Formula  Symmetry  Case  Theory  Remark  Result
Ge(111) with a single hydrogen atom chemisorbed on each first-layer germanium atom  -  etch step (*Ge)GeCl3 → *GeCl + GeCl2(g) (GeCl2 leaving), 1.25 nm² cell  HSE06-D3(BJ)//r²SCAN+rVV10 with a ωB97M-V cluster correction  r2SCAN+rVV10 missed its lab check on desorption  net energy change of the reaction ending in isolated products 1.06 eV; energy required to desorb the volatile reaction product 0.52 eV
bare β-Si3N4(0001)  -  reaction Ti(NMe2)3* → Ti(NMe2)2* + NMe2* (further dissociation; following Ti(NMe2)4 → Ti(NMe2)3* + NMe2*; the grafted Ti is bonded to three N of the surface), 1.50 nm² cell  r²SCAN+rVV10  -  change in the supercell's outward dipole moment upon forming the adsorbed products from the surface before the step 0.09 e Å
the reactant complex of the gas-phase ligand exchange HfHF3 + AlH3 → HfH2F2 + AlH2F  -  singlet  ωB97X-D3(BJ)  -  r(Hf–F) of the scissile bond 1.91 Å; Mayer bond order of the Hf–F bond broken in the reaction 1.01; r(Al–H) of the scissile bond 1.66 Å; Mayer bond order of the Al–H bond broken in the reaction 0.63; distance between the Hf and H atoms that become bonded in the reaction 2.15 Å; Mayer bond order for the hafnium–hydrogen bond established in the course of the reaction 0.31
pristine Ru(0001)  -  gain peak (mostly the antisymmetric stretch of H bonded to B and Ru) in the infrared difference spectrum (after less before, reacting groups only, field normal to the surface, 20 cm-1 line width) of the step BH3 → BH2* + H*, 1.0 nm² cell  r²SCAN+rVV10  such values missed their lab check in r2SCAN+rVV10; the product may have lower forms  harmonic vibrational frequency 1157 1/cm
monoclinic indium gallium zinc oxide (InGaZnO4)  P2/m  (Mg_Zn + W_In) complex, Ga and Zn ordered in rows, charge +1, spin 1, on the In site with 6 O at a mean 2.19 Å, about C1 symmetry, nucleus: O with 1 W at 2.02 Å, 1 Mg at 2.05 Å and 2 In at 2.20 to 2.26 Å, 2.02 Å from the atom with the most spin  HSE06  sensitive to the k-mesh  ¹⁷O HFC principal value Aii (lowest in magnitude) 1.05 MHz; oxygen-17 hyperfine interaction tensor eigenvalue with the middle absolute value 2.09 MHz; ¹⁷O principal hyperfine coupling constant (largest in magnitude) -7.22 MHz; core correction A1c to the ¹⁷O Fermi-contact hyperfine coupling 0.55 MHz
bare, unpassivated (100) TiN  -  F atom (bonded to C, and to Ti of the surface; one of 2 alike) of intact adsorbed CF2, coverage 0.86 per nm²  PBEsol ΔSCF on r²SCAN+rVV10 geometries  its lab check passed, but had no case like this  EB(F 1s) (EF = 0, calibrated to one experimental line) 686.34 eV
bixbyite In2O3  Ia-3  Zr on In's site next to interstitial O, charge 0, spin 1/2, on the In site with 6 O at a mean 2.19 Å, about C1 symmetry, nucleus: O with 1 Zr at 2.01 Å, 1 O at 2.09 Å and 1 In at 2.10 Å, part of the defect and with the most spin  r²SCAN on HSE06 geometries  this charge is never the stable one; in a test radical the isotropic part was over 25% off the all-electron value  ¹⁷O isotropic hyperfine coupling constant -79.6 MHz; ¹⁷O dipolar hyperfine coupling T (A∥ = a_iso + 2T) -87.9 MHz
cubic yttrium sesquioxide  -  Ti_Y defect, in its lowest form at each charge  HSE06  not checked against measurements  relaxation volume in charge state -1 with the Fermi level at the valence band maximum -3.3 Å^3; V_rel (q = -1, EF = CBM) -8.0 Å^3
zincblende indium monophosphide  -  O_i defect, charge 0, C1 but nearly Cs symmetry, local vibrational mode: the 3rd highest of 5 found about its light atoms, mostly of atoms other than the defect's O  PBEsol at r²SCAN's lattice  the defect has a further local mode, which wasn't calculated; may lie within the host's longitudinal optical band  harmonic frequency calculated in the 64-atom host supercell with one k-point 351 1/cm
amorphous In-Ga-Zn oxide (In:Ga:Zn = 10:1:1)  -  In atom (bonded to 6 O at 2.10 to 2.41 Å), defect-free, quenched sample 5  r²SCAN with semicore states  such values missed their lab check, which had only other elements; a learned potential made the glass  QCC C_Q for In-115 248 MHz
splitting of surface-bound SiH4 into surface-bound SiH3 and H on the Ni/Si-terminated (111) face of NiSi already carrying 6.9 adsorbed chlorine atoms per square nanometer  -  1.16 nm² cell  harmonic transition-state theory on optB88-vdW//rev-vdW-DF2  the same calculation in rev-vdW-DF2 missed its lab check on clean surfaces' barriers  log10 of the forward rate coefficient in s⁻¹ at 200 °C 7.9; log10 of the forward rate coefficient in s⁻¹ at 300 °C 8.7; log10 of the forward rate coefficient in s⁻¹ at 400 °C 9.3
O3(a) → O2(a) + O(a) on the Ir(111) surface with a preadsorbed oxygen density of 5.8 atoms/nm²  -  1.03 nm² cell  RPBE//rev-vdW-DF2  any barrier to entering the layer is left out; no saddle was found on the path  apparent activation energy along the proposed path, relative to the reactant in the gas phase -1.47 eV
alpha-quartz silicon(IV) oxide  -  (Sn_Si + Cu_i) complex, in its lowest form at each charge  HSEsol  the supercell may bias an open shell's anisotropy; not checked against measurements  formation energy shift per percent of tensile biaxial (001) strain, q = +2, at EF = EV -66 meV/%; minimum ∂E_form/∂ε over orientations, uniaxial tension along [100] with lateral relaxation, charge state +2, Fermi level at Ev -91 meV/%; max. dE_f/dε over orientations (uniaxial stress ∥ [100], tensile ε > 0, q = +2, EF = E_VBM) 17 meV/%
H3O⁺-assisted hydrolysis of Sn(OH)–OSnOH (a cluster mimicking SnO) at the Sn–O bond in water  -  3 further explicit waters, etchant at 1 mol/L, hydrolysis  ωB97M-V/SMD//B3LYP-D4  this method missed its lab check; includes the metal's uptake of water; the metal may hold too few waters; forms with a further bridge, which can be much lower, were left out  free energy of the pre-reaction complex with respect to the isolated reactants at 25 °C -109.7 kJ mol⁻¹; Gibbs energy ΔG of the post-reactive complex relative to the reactants at infinite separation (25 °C) -93.8 kJ mol⁻¹
Au replacing Cu at the Σ5 [001](210) symmetrical tilt boundary of fcc Cu  -  one Au atom per 0.14 nm² of boundary, pulled along its normal at 0 K with the lateral lattice held, 30-site bicrystal 3.6 Å across at its narrowest with boundaries 12 Å apart, strain counted from the clean bicrystal's length, tension positive  r2SCAN  not fully relaxed  normal stress at 21.75% elongation 12.7 GPa; normal stress at 22.5% elongation 13.1 GPa; normal stress at 24% elongation 13.5 GPa; normal stress at 27% elongation 13.5 GPa
reaction 2 Co(iPr-amd)2(g) + 1/2 Si2Cl6(g) → Co2Si(s) + 7/2 CH3CH(CH3)NC(CH3)NC(CH3)CH3(g) + CH3CHCH2(g) + 1/2 CH3CN(g) + 3 HCl(g) + 1/2 NH3(g)  -  iPr-amd: N,N'-diisopropylacetamidinate  RPBE//rev-vdW-DF2  this method missed its lab check, putting depositions too far uphill  ΔEel for the reaction 1.30 eV; reaction Gibbs energy at 200 °C with all gaseous species at partial pressures of 1 bar -4.28 eV; reaction Gibbs energy at 300 °C with all gaseous species at partial pressures of 1 bar -5.30 eV; reaction Gibbs energy at 400 °C with all gaseous species at partial pressures of 1 bar -6.32 eV
the gas-phase protolysis TiBr2I2 + HI → TiBrI3 + HBr  -  -  ωB97X-D3(BJ)  -  internuclear separation of the reacting Ti–Br bond in the first reactant 2.30 Å; first-reactant Mayer bond order for the Ti–Br bond that undergoes reaction 1.24; Hirshfeld charge of Ti in the first reactant 0.24 e; second reactant's reacting H–I bond length 1.61 Å; Mayer bond order of the reacting H-I bond in the second reactant 0.99
a-InGaZnO (In:Ga:Zn = 2:3:1)  -  In atom (with a share of the trapped electrons; neighbours O at 2.13, 2.16, 2.41 and 2.50 Å; nearest metal In at 2.92 Å; 2.57 Å from the defect) at interstitial H (charge -1; as a hydroxyl; nearest metals Ga at 2.4 Å, Ga at 2.5 Å, In at 2.6 Å, Ga at 2.7 Å and In at 2.9 Å)  r2SCAN  a learned potential made the glass; it may ionize in a larger cell; metals trap two of the electrons, and in HSE06 such forms are almost never as stable as charge +1  increase in s-electron count within the atomic sphere relative to the same atom without the defect 0.22
outward S diffusion at the RhSi(011) surface (MnP structure, Si termination)  -  axes b < a < c, 1.3 S atoms/nm², from its most stable site 2.15 to 4.3 Å deep to that up to 2.15 Å deep  r²SCAN+rVV10 + harmonic transition-state theory on rescaled rev-vdW-DF2 geometries and vibrations  not checked against measurements; a whole plane shifted sideways, so it may depend on the slab's size; a lower route may have been missed; rough, as the saddle is mainly a motion of other atoms; the saddle leads to a state with a displaced host atom  log10 of the rate coefficient in 1/s at 200 °C -5.7; log10 of the rate coefficient in 1/s at 300 °C -2.4; log10 of the rate coefficient in 1/s at 400 °C -0.1
orthorhombic hafnium(IV) oxide (HfO2)  Pca2_1  (C_O + N_O) complex, in its lowest form at each charge  DD-r²SCAN  not checked against measurements  relaxation volume in charge state +3 with the Fermi level at the valence band maximum 6.9 Å^3; V_rel (q = +3, EF = CBM) 12.3 Å^3; formation energy shift per percent of tensile biaxial (001) strain, q = +3, at EF = EV -72 meV/%; strain derivative of the defect formation energy under uniaxial tension along [100], charge state +3, Fermi level at the VBM -86 meV/%
interstitial In near the interface of amorphous SiO2 on amorphous InGaZnO4 (model 2)  -  3.7 Å into the amorphous SiO2 from interface 2, bonded to 4 O at charge +3, bonded to 1 O at charge +1, Fermi level at the VBM of amorphous InGaZnO4, against tetragonal In  HSE06  one site in one model; includes a wider rearrangement of the stack; not converged with the cell's size; an unsure charge correction; a hybrid's energy for a metal is a doubtful reference; not checked against measurements  formation energy of the +3 charge state -8.27 eV
formation of one gas-phase Be2Cl4 molecule from 2 formula units of solid BeCl2  -  framework structure, space group I41/acd, 16 formula units per primitive cell  r²SCAN-D4//rev-vdW-DF2  the same calculation in rev-vdW-DF2 missed its lab check on differences between like compounds  sublimation energy at 0 K without ZPE 159.5 kJ mol⁻¹; molar enthalpy of sublimation at T = 298 K 155.6 kJ mol⁻¹
gaseous YCl2(NHtBu)  -  name: (tert-butylamido)dichloroyttrium  binary-encounter-Bethe (BEB) theory on Hartree-Fock orbitals with an ωB97M-V threshold  not checked against measurements  peak total electron-impact ionisation cross-section 22.8 Å²; position of the maximum in the electron ionisation cross-section 74 eV
a Si vacancy near the interface of SiO2 on Si(111)  -  0.7 Å into the Si from interface 2, at a site bonded to 1 O + 3 Si, Fermi level at the VBM of Si, against Si  HSE06  one site in one model; not converged with the cell's size; not checked against measurements  formation energy of the 0 charge state 3.48 eV